wurtzite-derived Mg₂N₃P was studied in r²SCAN+rVV10, where its a-axis lattice thermal conductivity at room temperature (r2SCAN, phonon BTE) equals 22.89 W/(m·K), its r2SCAN lattice thermal conductivity κ_L in the b direction at room temperature from the phonon Boltzmann equation equals 29.30 W/(m·K), its lattice thermal conductivity along [001] at room temperature obtained by solving the BTE with r2SCAN force constants equals 32.26 W/(m·K), its phonon mean-free-path at a normalised accumulated thermal conductivity of 0.5 at room temperature (Peierls–Boltzmann equation, r²SCAN) equals 111.3 nm, its isotope-pure κ_ph at room temperature, averaged over directions (BTE, r2SCAN) equals 28.86 W/(m·K) and its relative weight of four-phonon processes in the scattering of heat-conducting phonons at room temperature (r2SCAN Boltzmann transport) equals 5.9 %. ScInO3 (P63cm) was studied in r²SCAN, where its a-axis lattice thermal conductivity at room temperature (r2SCAN, phonon BTE) equals 2.27 W/(m·K), its r2SCAN lattice thermal conductivity κ_L in the b direction at room temperature from the phonon Boltzmann equation equals 2.27 W/(m·K), its lattice thermal conductivity along [001] at room temperature obtained by solving the BTE with r2SCAN force constants equals 3.53 W/(m·K), its phonon mean-free-path at a normalised accumulated thermal conductivity of 0.5 at room temperature (Peierls–Boltzmann equation, r²SCAN) equals 20.3 nm, its isotope-pure κ_ph at room temperature, averaged over directions (BTE, r2SCAN) equals 2.70 W/(m·K) and its relative weight of four-phonon processes in the scattering of heat-conducting phonons at room temperature (r2SCAN Boltzmann transport) equals 11.4 %. Hf₃N₆W (Cmc2₁, #36) was studied in r²SCAN, where its a-axis lattice thermal conductivity at room temperature (r2SCAN, phonon BTE) equals 6.48 W/(m·K), its r2SCAN lattice thermal conductivity κ_L in the b direction at room temperature from the phonon Boltzmann equation equals 4.14 W/(m·K), its lattice thermal conductivity along [001] at room temperature obtained by solving the BTE with r2SCAN force constants equals 7.21 W/(m·K), its phonon mean-free-path at a normalised accumulated thermal conductivity of 0.5 at room temperature (Peierls–Boltzmann equation, r²SCAN) equals 40.0 nm, its isotope-pure κ_ph at room temperature, averaged over directions (BTE, r2SCAN) equals 5.96 W/(m·K) and its relative weight of four-phonon processes in the scattering of heat-conducting phonons at room temperature (r2SCAN Boltzmann transport) equals 4.0 %. PbPr₂S₄ (I4̄2d, #122) was studied in r²SCAN+rVV10, where its a-axis lattice thermal conductivity at room temperature (r2SCAN, phonon BTE) equals 1.16 W/(m·K), its r2SCAN lattice thermal conductivity κ_L in the b direction at room temperature from the phonon Boltzmann equation equals 1.16 W/(m·K), its lattice thermal conductivity along [001] at room temperature obtained by solving the BTE with r2SCAN force constants equals 1.17 W/(m·K), its phonon mean-free-path at a normalised accumulated thermal conductivity of 0.5 at room temperature (Peierls–Boltzmann equation, r²SCAN) equals 17.2 nm, its isotope-pure κ_ph at room temperature, averaged over directions (BTE, r2SCAN) equals 1.17 W/(m·K) and its relative weight of four-phonon processes in the scattering of heat-conducting phonons at room temperature (r2SCAN Boltzmann transport) equals 13.0 %. Be2TeS (I-42d) was studied in r²SCAN+rVV10, where its a-axis lattice thermal conductivity at room temperature (r2SCAN, phonon BTE) equals 32.00 W/(m·K), its r2SCAN lattice thermal conductivity κ_L in the b direction at room temperature from the phonon Boltzmann equation equals 32.00 W/(m·K), its lattice thermal conductivity along [001] at room temperature obtained by solving the BTE with r2SCAN force constants equals 35.41 W/(m·K), its phonon mean-free-path at a normalised accumulated thermal conductivity of 0.5 at room temperature (Peierls–Boltzmann equation, r²SCAN) equals 305.1 nm, its isotope-pure κ_ph at room temperature, averaged over directions (BTE, r2SCAN) equals 38.93 W/(m·K) and its relative weight of four-phonon processes in the scattering of heat-conducting phonons at room temperature (r2SCAN Boltzmann transport) equals 3.4 %. Within r²SCAN+rVV10, Sb2TeI (R-3m) is found to have an a-axis lattice thermal conductivity at room temperature (r2SCAN, phonon BTE) of 3.38 W/(m·K), a r2SCAN lattice thermal conductivity κ_L in the b direction at room temperature from the phonon Boltzmann equation of 3.38 W/(m·K), a lattice thermal conductivity along [001] at room temperature obtained by solving the BTE with r2SCAN force constants of 0.35 W/(m·K), a phonon mean-free-path at a normalised accumulated thermal conductivity of 0.5 at room temperature (Peierls–Boltzmann equation, r²SCAN) of 17.0 nm, an isotope-pure κ_ph at room temperature, averaged over directions (BTE, r2SCAN) of 2.39 W/(m·K) and a relative weight of four-phonon processes in the scattering of heat-conducting phonons at room temperature (r2SCAN Boltzmann transport) of 14.2 %. BeSnP2 (I-42d) was studied in r²SCAN+rVV10, where its a-axis lattice thermal conductivity at room temperature (r2SCAN, phonon BTE) equals 36.40 W/(m·K), its r2SCAN lattice thermal conductivity κ_L in the b direction at room temperature from the phonon Boltzmann equation equals 36.40 W/(m·K), its lattice thermal conductivity along [001] at room temperature obtained by solving the BTE with r2SCAN force constants equals 32.51 W/(m·K), its phonon mean-free-path at a normalised accumulated thermal conductivity of 0.5 at room temperature (Peierls–Boltzmann equation, r²SCAN) equals 414.0 nm, its isotope-pure κ_ph at room temperature, averaged over directions (BTE, r2SCAN) equals 41.40 W/(m·K) and its relative weight of four-phonon processes in the scattering of heat-conducting phonons at room temperature (r2SCAN Boltzmann transport) equals 6.8 %. ZnSc2O4 (Fd-3m) was studied in r²SCAN+rVV10, where its a-axis lattice thermal conductivity at room temperature (r2SCAN, phonon BTE) equals 16.73 W/(m·K), its r2SCAN lattice thermal conductivity κ_L in the b direction at room temperature from the phonon Boltzmann equation equals 16.73 W/(m·K), its lattice thermal conductivity along [001] at room temperature obtained by solving the BTE with r2SCAN force constants equals 16.73 W/(m·K), its phonon mean-free-path at a normalised accumulated thermal conductivity of 0.5 at room temperature (Peierls–Boltzmann equation, r²SCAN) equals 99.1 nm, its isotope-pure κ_ph at room temperature, averaged over directions (BTE, r2SCAN) equals 16.92 W/(m·K) and its relative weight of four-phonon processes in the scattering of heat-conducting phonons at room temperature (r2SCAN Boltzmann transport) equals 5.0 %. MgO₄Te (P2/c, #13) was studied in r²SCAN, where its a-axis lattice thermal conductivity at room temperature (r2SCAN, phonon BTE) equals 11.55 W/(m·K), its r2SCAN lattice thermal conductivity κ_L in the b direction at room temperature from the phonon Boltzmann equation equals 10.29 W/(m·K), its lattice thermal conductivity along [001] at room temperature obtained by solving the BTE with r2SCAN force constants equals 15.69 W/(m·K), its phonon mean-free-path at a normalised accumulated thermal conductivity of 0.5 at room temperature (Peierls–Boltzmann equation, r²SCAN) equals 58.8 nm, its isotope-pure κ_ph at room temperature, averaged over directions (BTE, r2SCAN) equals 12.89 W/(m·K) and its relative weight of four-phonon processes in the scattering of heat-conducting phonons at room temperature (r2SCAN Boltzmann transport) equals 2.9 %. Within r²SCAN, delafossite copper gallium oxide (R3̄m, #166) is found to have an a-axis lattice thermal conductivity at room temperature (r2SCAN, phonon BTE) of 23.43 W/(m·K), a r2SCAN lattice thermal conductivity κ_L in the b direction at room temperature from the phonon Boltzmann equation of 23.43 W/(m·K), a lattice thermal conductivity along [001] at room temperature obtained by solving the BTE with r2SCAN force constants of 42.21 W/(m·K), a phonon mean-free-path at a normalised accumulated thermal conductivity of 0.5 at room temperature (Peierls–Boltzmann equation, r²SCAN) of 126.3 nm, an isotope-pure κ_ph at room temperature, averaged over directions (BTE, r2SCAN) of 30.21 W/(m·K) and a relative weight of four-phonon processes in the scattering of heat-conducting phonons at room temperature (r2SCAN Boltzmann transport) of 14.7 %. CaTiTeO6 (P312) was studied in r²SCAN, where its a-axis lattice thermal conductivity at room temperature (r2SCAN, phonon BTE) equals 8.46 W/(m·K), its r2SCAN lattice thermal conductivity κ_L in the b direction at room temperature from the phonon Boltzmann equation equals 8.46 W/(m·K), its lattice thermal conductivity along [001] at room temperature obtained by solving the BTE with r2SCAN force constants equals 4.55 W/(m·K), its phonon mean-free-path at a normalised accumulated thermal conductivity of 0.5 at room temperature (Peierls–Boltzmann equation, r²SCAN) equals 29.6 nm, its isotope-pure κ_ph at room temperature, averaged over directions (BTE, r2SCAN) equals 7.25 W/(m·K) and its relative weight of four-phonon processes in the scattering of heat-conducting phonons at room temperature (r2SCAN Boltzmann transport) equals 3.8 %. beta-K2SO4-type barium orthosilicate was studied in r²SCAN, where its a-axis lattice thermal conductivity at room temperature (r2SCAN, phonon BTE) equals 1.26 W/(m·K), its r2SCAN lattice thermal conductivity κ_L in the b direction at room temperature from the phonon Boltzmann equation equals 1.15 W/(m·K), its lattice thermal conductivity along [001] at room temperature obtained by solving the BTE with r2SCAN force constants equals 1.01 W/(m·K), its phonon mean-free-path at a normalised accumulated thermal conductivity of 0.5 at room temperature (Peierls–Boltzmann equation, r²SCAN) equals 9.3 nm, its isotope-pure κ_ph at room temperature, averaged over directions (BTE, r2SCAN) equals 1.15 W/(m·K) and its relative weight of four-phonon processes in the scattering of heat-conducting phonons at room temperature (r2SCAN Boltzmann transport) equals 22.1 %. In₂Si₂O₇ (indium disilicate) (C2/m, #12) was studied in r²SCAN, where its a-axis lattice thermal conductivity at room temperature (r2SCAN, phonon BTE) equals 9.18 W/(m·K), its r2SCAN lattice thermal conductivity κ_L in the b direction at room temperature from the phonon Boltzmann equation equals 7.82 W/(m·K), its lattice thermal conductivity along [001] at room temperature obtained by solving the BTE with r2SCAN force constants equals 10.64 W/(m·K), its phonon mean-free-path at a normalised accumulated thermal conductivity of 0.5 at room temperature (Peierls–Boltzmann equation, r²SCAN) equals 53.3 nm, its isotope-pure κ_ph at room temperature, averaged over directions (BTE, r2SCAN) equals 9.30 W/(m·K) and its relative weight of four-phonon processes in the scattering of heat-conducting phonons at room temperature (r2SCAN Boltzmann transport) equals 12.0 %. Cl₂I₂Ta (Immm, #71) was studied in r²SCAN+rVV10, where its a-axis lattice thermal conductivity at room temperature (r2SCAN, phonon BTE) equals 5.39 W/(m·K), its r2SCAN lattice thermal conductivity κ_L in the b direction at room temperature from the phonon Boltzmann equation equals 0.86 W/(m·K), its lattice thermal conductivity along [001] at room temperature obtained by solving the BTE with r2SCAN force constants equals 0.84 W/(m·K), its phonon mean-free-path at a normalised accumulated thermal conductivity of 0.5 at room temperature (Peierls–Boltzmann equation, r²SCAN) equals 24.8 nm, its isotope-pure κ_ph at room temperature, averaged over directions (BTE, r2SCAN) equals 2.40 W/(m·K) and its relative weight of four-phonon processes in the scattering of heat-conducting phonons at room temperature (r2SCAN Boltzmann transport) equals 15.3 %. CdLi₂O₄Ti (I4̄2m, #121) was studied in r²SCAN, where its a-axis lattice thermal conductivity at room temperature (r2SCAN, phonon BTE) equals 8.07 W/(m·K), its r2SCAN lattice thermal conductivity κ_L in the b direction at room temperature from the phonon Boltzmann equation equals 8.07 W/(m·K), its lattice thermal conductivity along [001] at room temperature obtained by solving the BTE with r2SCAN force constants equals 6.00 W/(m·K), its phonon mean-free-path at a normalised accumulated thermal conductivity of 0.5 at room temperature (Peierls–Boltzmann equation, r²SCAN) equals 44.3 nm, its isotope-pure κ_ph at room temperature, averaged over directions (BTE, r2SCAN) equals 7.53 W/(m·K) and its relative weight of four-phonon processes in the scattering of heat-conducting phonons at room temperature (r2SCAN Boltzmann transport) equals 9.5 %. Within r²SCAN, beta-strontium orthosilicate is found to have an a-axis lattice thermal conductivity at room temperature (r2SCAN, phonon BTE) of 1.65 W/(m·K), a r2SCAN lattice thermal conductivity κ_L in the b direction at room temperature from the phonon Boltzmann equation of 2.36 W/(m·K), a lattice thermal conductivity along [001] at room temperature obtained by solving the BTE with r2SCAN force constants of 1.61 W/(m·K), a phonon mean-free-path at a normalised accumulated thermal conductivity of 0.5 at room temperature (Peierls–Boltzmann equation, r²SCAN) of 15.5 nm, an isotope-pure κ_ph at room temperature, averaged over directions (BTE, r2SCAN) of 1.86 W/(m·K) and a relative weight of four-phonon processes in the scattering of heat-conducting phonons at room temperature (r2SCAN Boltzmann transport) of 11.3 %. S₃SbSc (P2₁/m, #11) was studied in r²SCAN+rVV10, where its a-axis lattice thermal conductivity at room temperature (r2SCAN, phonon BTE) equals 5.59 W/(m·K), its r2SCAN lattice thermal conductivity κ_L in the b direction at room temperature from the phonon Boltzmann equation equals 8.73 W/(m·K), its lattice thermal conductivity along [001] at room temperature obtained by solving the BTE with r2SCAN force constants equals 1.31 W/(m·K), its phonon mean-free-path at a normalised accumulated thermal conductivity of 0.5 at room temperature (Peierls–Boltzmann equation, r²SCAN) equals 64.7 nm, its isotope-pure κ_ph at room temperature, averaged over directions (BTE, r2SCAN) equals 5.23 W/(m·K) and its relative weight of four-phonon processes in the scattering of heat-conducting phonons at room temperature (r2SCAN Boltzmann transport) equals 4.2 %. As₄BeCdSn₂ (I4̄2m, #121) was studied in r²SCAN+rVV10, where its a-axis lattice thermal conductivity at room temperature (r2SCAN, phonon BTE) equals 14.97 W/(m·K), its r2SCAN lattice thermal conductivity κ_L in the b direction at room temperature from the phonon Boltzmann equation equals 14.97 W/(m·K), its lattice thermal conductivity along [001] at room temperature obtained by solving the BTE with r2SCAN force constants equals 11.64 W/(m·K), its phonon mean-free-path at a normalised accumulated thermal conductivity of 0.5 at room temperature (Peierls–Boltzmann equation, r²SCAN) equals 215.7 nm, its isotope-pure κ_ph at room temperature, averaged over directions (BTE, r2SCAN) equals 14.42 W/(m·K) and its relative weight of four-phonon processes in the scattering of heat-conducting phonons at room temperature (r2SCAN Boltzmann transport) equals 12.7 %. Within r²SCAN, Al4CO4 (Cmc21) is found to have an a-axis lattice thermal conductivity at room temperature (r2SCAN, phonon BTE) of 59.75 W/(m·K), a r2SCAN lattice thermal conductivity κ_L in the b direction at room temperature from the phonon Boltzmann equation of 37.10 W/(m·K), a lattice thermal conductivity along [001] at room temperature obtained by solving the BTE with r2SCAN force constants of 46.35 W/(m·K), a phonon mean-free-path at a normalised accumulated thermal conductivity of 0.5 at room temperature (Peierls–Boltzmann equation, r²SCAN) of 201.1 nm, an isotope-pure κ_ph at room temperature, averaged over directions (BTE, r2SCAN) of 47.82 W/(m·K) and a relative weight of four-phonon processes in the scattering of heat-conducting phonons at room temperature (r2SCAN Boltzmann transport) of 3.2 %. AsMg₂N₃ (Cmc2₁, #36) was studied in r²SCAN, where its a-axis lattice thermal conductivity at room temperature (r2SCAN, phonon BTE) equals 39.84 W/(m·K), its r2SCAN lattice thermal conductivity κ_L in the b direction at room temperature from the phonon Boltzmann equation equals 42.80 W/(m·K), its lattice thermal conductivity along [001] at room temperature obtained by solving the BTE with r2SCAN force constants equals 50.54 W/(m·K), its phonon mean-free-path at a normalised accumulated thermal conductivity of 0.5 at room temperature (Peierls–Boltzmann equation, r²SCAN) equals 140.7 nm, its isotope-pure κ_ph at room temperature, averaged over directions (BTE, r2SCAN) equals 45.67 W/(m·K) and its relative weight of four-phonon processes in the scattering of heat-conducting phonons at room temperature (r2SCAN Boltzmann transport) equals 2.5 %. Within r²SCAN, spinel zinc indate is found to have an a-axis lattice thermal conductivity at room temperature (r2SCAN, phonon BTE) of 18.20 W/(m·K), a r2SCAN lattice thermal conductivity κ_L in the b direction at room temperature from the phonon Boltzmann equation of 18.20 W/(m·K), a lattice thermal conductivity along [001] at room temperature obtained by solving the BTE with r2SCAN force constants of 18.20 W/(m·K), a phonon mean-free-path at a normalised accumulated thermal conductivity of 0.5 at room temperature (Peierls–Boltzmann equation, r²SCAN) of 123.2 nm, an isotope-pure κ_ph at room temperature, averaged over directions (BTE, r2SCAN) of 18.40 W/(m·K) and a relative weight of four-phonon processes in the scattering of heat-conducting phonons at room temperature (r2SCAN Boltzmann transport) of 5.4 %. Ca₂Na₂O₁₃Si₅ (P1̄, #2) was studied in r²SCAN, where its a-axis lattice thermal conductivity at room temperature (r2SCAN, phonon BTE) equals 2.03 W/(m·K), its r2SCAN lattice thermal conductivity κ_L in the b direction at room temperature from the phonon Boltzmann equation equals 1.35 W/(m·K), its lattice thermal conductivity along [001] at room temperature obtained by solving the BTE with r2SCAN force constants equals 1.96 W/(m·K), its phonon mean-free-path at a normalised accumulated thermal conductivity of 0.5 at room temperature (Peierls–Boltzmann equation, r²SCAN) equals 4.2 nm, its isotope-pure κ_ph at room temperature, averaged over directions (BTE, r2SCAN) equals 1.77 W/(m·K) and its relative weight of four-phonon processes in the scattering of heat-conducting phonons at room temperature (r2SCAN Boltzmann transport) equals 16.0 %. Within r²SCAN, Cu₂GeSeTe₂ (Cmc2₁, #36) (remark: without scattering by electrons) is found to have an a-axis lattice thermal conductivity at room temperature (r2SCAN, phonon BTE) of 5.36 W/(m·K), a r2SCAN lattice thermal conductivity κ_L in the b direction at room temperature from the phonon Boltzmann equation of 4.69 W/(m·K), a lattice thermal conductivity along [001] at room temperature obtained by solving the BTE with r2SCAN force constants of 4.46 W/(m·K), an isotope-pure κ_ph at room temperature, averaged over directions (BTE, r2SCAN) of 4.91 W/(m·K) and a lattice contribution to the thermal conductivity at room temperature, maximized over direction (Boltzmann equation, r2SCAN functional) of 5.36 W/(m·K). CrPSe2S2 (C2/m) was studied in r²SCAN+rVV10 (remark: without scattering by spins), where its a-axis lattice thermal conductivity at room temperature (r2SCAN, phonon BTE) equals 8.02 W/(m·K), its r2SCAN lattice thermal conductivity κ_L in the b direction at room temperature from the phonon Boltzmann equation equals 5.95 W/(m·K), its lattice thermal conductivity along [001] at room temperature obtained by solving the BTE with r2SCAN force constants equals 1.24 W/(m·K), its isotope-pure κ_ph at room temperature, averaged over directions (BTE, r2SCAN) equals 5.19 W/(m·K) and its lattice contribution to the thermal conductivity at room temperature, maximized over direction (Boltzmann equation, r2SCAN functional) equals 8.03 W/(m·K).